First-principles data

Calculations on SnGaAlCd₃O₈ [#8] with DFT (PBE) yield a volume of 13.1 Å³/atom.
Calculations on MnFeCo6 [P4/mmm] with SevenNet-0 (machine-learned potential) yield a shear modulus (Hill average) of 55.75 GPa, a Young's modulus (Hill average) of 147.3 GPa, an elastic constant C11 of 164.9 GPa, an elastic constant C12 of 118.0 GPa, an elastic constant C13 of 121.0 GPa and an elastic constant C33 of 184.5 GPa.
Calculations on Al₄RhRu₃ [#123] (P4/mmm site ordering, fraction of unlike pairs = 50%) with DFT (PBEsol) yield an energy relative to the Im-3m order of -3.956 meV/atom.
With GW (G0W0 from PBE), we obtain for ScAl3O6 [P-3m1] (-3% biaxial strain in the (0001) plane) a theoretical smallest direct gap of 7.031 eV.
With vdW-DF2, we obtain for LiInO2 [P4/mmm] (at 20 GPa) (remark: without LO-TO splitting) a top optical phonon of 715 cm-1.
Calculations on In₂CTe [#160] (biaxially strained by +1.5% in the (0001) plane) with DFT (PBEsol) yield a volume of 24.9 Å³/atom.
With DFT-LDA, we obtain for Zr2N2S [P63/mmc] (-1.5% uniaxial strain along [1-100]) a mean electron mass of 0.42 m_e.
Calculations on fcc tantalum with DFT (r2SCAN) yield a density of states within about 0.2 eV of the Fermi level of 1.100 states/eV per atom and a mean Fermi velocity of 5.862 10⁵ m/s.
Calculations on Mg4ReN4 [P-43m] (+3% biaxial strain in the (001) plane) with DFT (PBEsol) yield a volume of 13.0 Å³/atom.
Calculations on V₂CP [#123] with PET-MAD-S 1.6 (machine-learned potential) yield a bulk modulus of 220 GPa.
Calculations on Hf₄C₃N [#221] with PET-OMat-S (machine-learned potential) yield a shear modulus (Hill average) of 183.8 GPa, a Young's modulus (Hill average) of 441.5 GPa, an elastic constant C11 of 523.3 GPa, an elastic constant C12 of 107.5 GPa and an elastic constant C44 of 169.3 GPa.
With MACE-MPA-0 (machine-learned potential), we obtain for cubic perovskite potassium manganese fluoride [#221] (remark: not the ground state) a shear modulus (Hill average) of 30.04 GPa, a Young's modulus (Hill average) of 76.95 GPa, an elastic constant C11 of 105.7 GPa, an elastic constant C12 of 34.84 GPa, an elastic constant C44 of 26.90 GPa and a Poisson's ratio (Hill average) of 0.281. Experiment gives it a shear modulus of 30.96 GPa (perovskite, single crystal, 298 K, Hill average of single-crystal constants, ultrasonic pulse), a C11 of 114.6 GPa (perovskite, single crystal, 298 K, Brillouin light scattering), a C12 of 40.5 GPa (perovskite, single crystal, 298 K, Brillouin light scattering), a C44 of 25.6 GPa (cubic, single crystal, Brillouin scattering) and a Poisson's ratio of 0.294 (perovskite, single crystal, 298 K, Hill average of single-crystal constants, ultrasonic pulse).
With DFT (PBE), we obtain for MoTiK₂O₆ [#123] (at a pressure of 20 GPa) a theoretical band gap of 0.00 eV.
With DFT (PBEsol), we obtain for beta-MoSi2 [P6222] (+1.6% uniaxial strain along [1-100]) a theoretical band gap of 0.00 eV.
With DFT (PBEsol), we obtain for MoW [#65] (biaxially strained by -2% in the (001) plane) an energy relative to the unstrained cell of 19.53 meV/atom and a mean in-plane stress, positive in tension of -10.79 GPa.
Calculations on BaAs₂ [#191] with PW91 yield an energy of formation of -0.78 eV/atom.